First-principles data

crystal; space group; case; functional; result
CuLiS₄Ta₂; #11; -; r²SCAN; "ρ 7.26 g/cc; atomization energy per atom 5.31 eV per atom"
O₇P₂V; #2; face: (0 1 0); r²SCAN+U; "oxygen evolution overpotential η 0.98 V; reaction Gibbs energy ΔG of the OH-to-O step 1.03 eV; ΔG_OH* 0.91 eV"
MoO₆W; #160; -; HSE06; "calculated lowest direct bandgap 3.49 eV; ρ 5.58 g/cc; energy relative to competing phases 21 meV atom⁻¹"
Sc7IrBr12; R-3; -; r²SCAN+rVV10; "ρ 4.54 g/cc; energy relative to competing phases -1 meV atom⁻¹; atomization energy per atom 4.48 eV per atom"
CuN₄Ni₁₄Zn₅; #83; -; r²SCAN; "ρ 8.38 g/cc; energy relative to competing phases 9 meV atom⁻¹; atomization energy per atom 4.14 eV per atom; DOS at the Fermi level 0.62 per eV per atom"
CsLuTe₄Zn₂; #164; -; HSE06; calculated VBM–CBM gap 1.75 eV
Hf₂₄O₆₄PoSi₇; #5; -; r²SCAN; formation energy -3.51 eV per atom
Fe2Al3; C2/m; -; r²SCAN; volume per atom 13.1 A^3/atom
W3Pd; P4/nmm; -; r²SCAN; "modulus of rigidity (G) 107 GPa; tensile modulus 286 GPa"
Sr2IrSbO6; P21/c; -; HSE06; calculated VBM–CBM gap 1.89 eV
Al₁₆Sb₁₉; #146; -; r²SCAN+rVV10; total magnetic moment per atom 0.00 μB per atom
C₃Pt₂V₄; #164; -; r²SCAN; "modulus of rigidity (G) 135 GPa; tensile modulus 348 GPa"